Computed values

Fe14CoGe (Cmmm), V_Fe⁰ (site 1 of 6), 32-atom cell, from the pure elements by PBEsol => formation enthalpy 2.4 eV
Y5NiPb3 (P6_3/mcm), Pb_Y⁰ (8-fold site), 36-atom cell, from the pure elements by r²SCAN => formation enthalpy 1.4 eV